{"formula": "fluorite-type CoSi2", "sg": "Fm-3m", "case": "-4.5% biaxial strain in the (001) plane", "xc": "GFN1-xTB (tight binding)", "remark": "without LO-TO splitting", "highest phonon wavenumber at q = 0 (without LO–TO splitting) [cm-1]": 378}